{"formula": "wz-GaN with a cation-site Sc concentration of 16.7%", "case": "stress-free, one Ga40Sc8N48 SQS, homogeneous ferroelectric reversal along the path through the layered-hexagonal nonpolar reference", "xc": "LDA", "remark": "the same calculation in r2SCAN+rVV10 missed its lab check; real films switch at far lower fields", "forward intrinsic coercive field (maximum-slope estimate from the switching path) [MV/cm]": 29.8, "E_c,int from the path's maximum slope, backward direction [MV/cm]": 29.9}
{"formula": "wurtzite GaN with Ca on 16.7% of the cation sites and Ta on 8.33% of the cation sites", "case": "stress-free, one quasi-random Ga36Ca8Ta4N48 cell, uniform polarization reversal through the layered hexagonal structure", "xc": "r²SCAN", "remark": "the same calculation in r2SCAN+rVV10 missed its lab check; real films switch at far lower fields", "forward intrinsic coercive field (maximum-slope estimate from the switching path) [MV/cm]": 34.4, "E_c,int from the path's maximum slope, backward direction [MV/cm]": 32.8}
{"formula": "wz-AlN with a cation-site Ga concentration of 50%", "case": "stress-free, one Al24Ga24N48 SQS, homogeneous ferroelectric reversal along the path through the layered-hexagonal nonpolar reference", "xc": "GGA-PBEsol", "remark": "the same calculation in r2SCAN+rVV10 missed its lab check; real films switch at far lower fields", "forward intrinsic coercive field (maximum-slope estimate from the switching path) [MV/cm]": 38.4, "E_c,int from the path's maximum slope, backward direction [MV/cm]": 38.4}
{"formula": "Hf0.25Zr0.75O2, polar orthorhombic Pca21 structure, O sublattice 4.69% vacant with no charge compensation", "case": "unstressed, one Zr24Hf8O61 SQS, uniform polarization inversion, polar → tetragonal → reversed polar", "xc": "r2SCAN+rVV10", "remark": "this method missed its lab check; real films switch at far lower fields", "forward intrinsic coercive field (maximum-slope estimate from the switching path) [MV/cm]": 12.6, "E_c,int from the path's maximum slope, backward direction [MV/cm]": 12.8}
{"formula": "Ga-substituted polar orthorhombic Hf0.5Zr0.5O2 with Ga on 6.25% of cation sites and 1.56% of the O sites vacant to compensate it", "case": "Hf15Zr15Ga2O63 SQS (one configuration), (111) film strained biaxially by 0%, collective polarization reversal with role reversal of polar and spacer layers", "xc": "LDA", "remark": "the same calculation in r2SCAN+rVV10 missed its lab check; real films switch at far lower fields", "forward intrinsic coercive field (maximum-slope estimate from the switching path) [MV/cm]": 7.4, "E_c,int from the path's maximum slope, backward direction [MV/cm]": 6.5}
{"formula": "Gd-substituted polar orthorhombic HfO2 with Gd on 6.25% of cation sites and 1.56% of the O sites vacant to compensate it", "case": "unstressed, one Hf30Gd2O63 SQS, uniform polarization inversion, polar → tetragonal → reversed polar", "xc": "r2SCAN+rVV10", "remark": "this method missed its lab check; the tetragonal structure is distorted; real films switch at far lower fields", "forward intrinsic coercive field (maximum-slope estimate from the switching path) [MV/cm]": 16.2, "E_c,int from the path's maximum slope, backward direction [MV/cm]": 12.0}
{"formula": "polar orthorhombic (Pca21) HfO2 with La on 6.25% of the cation sites and compensating vacancies on 1.56% of the O sites", "case": "stress-free, one quasi-random Hf30La2O63 cell, uniform polarization reversal with oxygen crossing the cation planes, through Pbcm", "xc": "r2SCAN+rVV10", "remark": "this method missed its lab check; real films switch at far lower fields", "forward intrinsic coercive field (maximum-slope estimate from the switching path) [MV/cm]": 18.0, "E_c,int from the path's maximum slope, backward direction [MV/cm]": 17.4}
{"formula": "GaN (wurtzite), Ca content 16.7% and Ti content 16.7% of cation sites", "case": "stress-free, one Ga32Ca8Ti8N48 SQS, homogeneous ferroelectric reversal along the path through the layered-hexagonal nonpolar reference", "xc": "r²SCAN", "remark": "the same calculation in r2SCAN+rVV10 missed its lab check; real films switch at far lower fields", "forward intrinsic coercive field (maximum-slope estimate from the switching path) [MV/cm]": 28.1, "E_c,int from the path's maximum slope, backward direction [MV/cm]": 28.0}
{"formula": "polar orthorhombic (Pca21) ZrO2 with Si on 3.12% of the cation sites", "case": "zero stress, single Zr31SiO64 SQS, homogeneous polarization switching via Pbcm, O ions crossing the cation planes", "xc": "r2SCAN+rVV10", "remark": "this method missed its lab check; real films switch at far lower fields", "forward intrinsic coercive field (maximum-slope estimate from the switching path) [MV/cm]": 17.0, "E_c,int from the path's maximum slope, backward direction [MV/cm]": 17.0}
{"formula": "polar o-Hf0.5Zr0.5O2 co-doped on the cation sublattice with Gd (12.5%) and Nb (12.5%)", "case": "zero stress, single Hf12Zr12Gd4Nb4O64 SQS cell, homogeneous polarization switching with polar and spacer layers interchanged", "xc": "GGA-PBEsol", "remark": "the same calculation in r2SCAN+rVV10 missed its lab check; real films switch at far lower fields", "forward intrinsic coercive field (maximum-slope estimate from the switching path) [MV/cm]": 7.4, "E_c,int from the path's maximum slope, backward direction [MV/cm]": 10.6}
{"formula": "Ca-substituted polar orthorhombic Hf0.5Zr0.5O2 with Ca on 3.12% of cation sites and 1.56% of the O sites vacant to compensate it", "case": "ε = -3% (biaxial), (001) film, Zr16Hf15CaO63 SQS supercell, uniform P reversal along the tetragonal-mediated path", "xc": "GGA-PBEsol", "remark": "the same calculation in r2SCAN+rVV10 missed its lab check; real films switch at far lower fields", "forward intrinsic coercive field (maximum-slope estimate from the switching path) [MV/cm]": 10.0, "E_c,int from the path's maximum slope, backward direction [MV/cm]": 7.9}
{"formula": "charge-compensated Y/Ga co-doped polar orthorhombic Hf0.5Zr0.5O2 (Pca2_1) with Y on 3.12% and Ga on 3.12% of cation sites and vacancies on 1.56% of O sites", "case": "zero stress, single Hf15Zr15YGaO63 SQS, homogeneous polarization switching via Pbcm, O ions crossing the cation planes", "xc": "r2SCAN+rVV10", "remark": "this method missed its lab check; real films switch at far lower fields", "forward intrinsic coercive field (maximum-slope estimate from the switching path) [MV/cm]": 15.1, "E_c,int from the path's maximum slope, backward direction [MV/cm]": 14.6}
{"formula": "polar orthorhombic (Pca21) Hf0.5Zr0.5O2 with Ti on 18.8% of the cation sites", "case": "stress-free, one quasi-random Hf13Zr13Ti6O64 cell, uniform polarization reversal through the tetragonal structure", "xc": "r²SCAN", "remark": "the same calculation in r2SCAN+rVV10 missed its lab check; the tetragonal structure is distorted; real films switch at far lower fields", "forward intrinsic coercive field (maximum-slope estimate from the switching path) [MV/cm]": 17.8, "E_c,int from the path's maximum slope, backward direction [MV/cm]": 16.0}
{"formula": "charge-compensated La/Ge co-doped polar orthorhombic ZrO2 (Pca2_1) with La on 6.25% and Ge on 3.12% of cation sites and vacancies on 1.56% of O sites", "case": "zero stress, single Zr29La2GeO63 SQS, homogeneous polarization switching via Pbcm, O ions crossing the cation planes", "xc": "r2SCAN+rVV10", "remark": "this method missed its lab check; real films switch at far lower fields", "forward intrinsic coercive field (maximum-slope estimate from the switching path) [MV/cm]": 17.7, "E_c,int from the path's maximum slope, backward direction [MV/cm]": 15.5}
{"formula": "HfO2, polar orthorhombic phase (Pca21)", "case": "(011) thin film, -3% biaxial misfit strain, collective polarization reversal with the roles of the polar and spacer layers interchanged", "xc": "GGA-PBEsol", "remark": "the same calculation in r2SCAN+rVV10 missed its lab check; real films switch at far lower fields", "forward intrinsic coercive field (maximum-slope estimate from the switching path) [MV/cm]": 16.6, "E_c,int from the path's maximum slope, backward direction [MV/cm]": 16.6}
{"formula": "wurtzite GaN with B on 16.7% of the cation sites", "case": "(0001) film at +3% biaxial strain, one quasi-random Ga40B8N48 cell, uniform polarization reversal through the layered hexagonal structure", "xc": "r²SCAN", "remark": "the same calculation in r2SCAN+rVV10 missed its lab check; real films switch at far lower fields", "forward intrinsic coercive field (maximum-slope estimate from the switching path) [MV/cm]": 34.8, "E_c,int from the path's maximum slope, backward direction [MV/cm]": 34.4}
{"formula": "polar orthorhombic (Pca21) Hf0.5Zr0.5O2 with Ti on 3.12% of the cation sites", "case": "stress-free, one quasi-random Zr16Hf15TiO64 cell, uniform polarization reversal through the tetragonal structure", "xc": "r2SCAN+rVV10", "remark": "this method missed its lab check; real films switch at far lower fields", "forward intrinsic coercive field (maximum-slope estimate from the switching path) [MV/cm]": 13.9, "E_c,int from the path's maximum slope, backward direction [MV/cm]": 13.6}
{"formula": "ZrO2:(La,F) in the polar Pca2₁ phase, 3.12% cation-site La and 1.56% anion-site F", "case": "zero stress, single Zr31LaO63F SQS cell, homogeneous polarization switching with polar and spacer layers interchanged", "xc": "GGA-PBEsol", "remark": "the same calculation in r2SCAN+rVV10 missed its lab check; real films switch at far lower fields", "forward intrinsic coercive field (maximum-slope estimate from the switching path) [MV/cm]": 9.8, "E_c,int from the path's maximum slope, backward direction [MV/cm]": 8.0}
{"formula": "Hf0.75Zr0.25O2, polar orthorhombic Pca21 structure, O sublattice 1.56% vacant with no charge compensation", "case": "unstressed, one Hf24Zr8O63 SQS, uniform polarization inversion, polar → tetragonal → reversed polar", "xc": "r2SCAN+rVV10", "remark": "this method missed its lab check; real films switch at far lower fields", "forward intrinsic coercive field (maximum-slope estimate from the switching path) [MV/cm]": 16.5, "E_c,int from the path's maximum slope, backward direction [MV/cm]": 16.5}
{"formula": "ZrO2:Ce in the polar orthorhombic phase at 12.5% cation substitution, the dopants filling adjacent (010) cation planes in turn", "case": "Zr28Ce4O64 cell, zero applied stress, homogeneous P reversal with polar → spacer and spacer → polar layer transformation", "xc": "GGA-PBEsol", "remark": "the same calculation in r2SCAN+rVV10 missed its lab check; real films switch at far lower fields", "forward intrinsic coercive field (maximum-slope estimate from the switching path) [MV/cm]": 5.8, "E_c,int from the path's maximum slope, backward direction [MV/cm]": 5.8}
{"formula": "La-substituted polar orthorhombic ZrO2 with La on 6.25% of cation sites and 1.56% of the O sites vacant to compensate it", "case": "unstressed, one Zr30La2O63 SQS, uniform polarization inversion, polar → tetragonal → reversed polar", "xc": "LDA", "remark": "the same calculation in r2SCAN+rVV10 missed its lab check; real films switch at far lower fields", "forward intrinsic coercive field (maximum-slope estimate from the switching path) [MV/cm]": 8.9, "E_c,int from the path's maximum slope, backward direction [MV/cm]": 6.3}
{"formula": "polar orthorhombic (Pca21) HfO2 with Al on 6.25% of the cation sites, Ti on 3.12% of the cation sites and compensating vacancies on 1.56% of the O sites", "case": "stress-free, one quasi-random Hf29Al2TiO63 cell, uniform polarization reversal through the tetragonal structure", "xc": "r2SCAN+rVV10", "remark": "this method missed its lab check; the tetragonal structure is distorted; real films switch at far lower fields", "forward intrinsic coercive field (maximum-slope estimate from the switching path) [MV/cm]": 11.9, "E_c,int from the path's maximum slope, backward direction [MV/cm]": 10.8}
{"formula": "polar orthorhombic (Pca21) ZrO2 with Ti on 6.25% of the cation sites", "case": "ε = +3% (biaxial), (111) film, Zr30Ti2O64 SQS supercell, uniform P reversal along the tetragonal-mediated path", "xc": "LDA", "remark": "the same calculation in r2SCAN+rVV10 missed its lab check; the polar phase is strongly distorted; real films switch at far lower fields", "forward intrinsic coercive field (maximum-slope estimate from the switching path) [MV/cm]": 5.9, "E_c,int from the path's maximum slope, backward direction [MV/cm]": 4.4}
{"formula": "wz-Al0.67Sc0.33N with a cation-site Ga concentration of 25%", "case": "stress-free, one Al20Sc16Ga12N48 SQS, homogeneous ferroelectric reversal along the path through the layered-hexagonal nonpolar reference", "xc": "LDA", "remark": "the same calculation in r2SCAN+rVV10 missed its lab check; real films switch at far lower fields", "forward intrinsic coercive field (maximum-slope estimate from the switching path) [MV/cm]": 12.5, "E_c,int from the path's maximum slope, backward direction [MV/cm]": 13.0}